Simulation summary

r2SCAN predicts that GePdSiTi<sub>2</sub> in Pmc2<sub>1</sub>, orthorhombic has an average distance d<sub>avg</sub> from Ge to the 9 nearest atoms of 2.612 Å.
r2SCAN gives GeHf<sub>4</sub>Si<sub>3</sub>Ti<sub>2</sub> in Amm2, orthorhombic an average distance d<sub>avg</sub> from Ge to the 9 nearest atoms of 2.724 Å.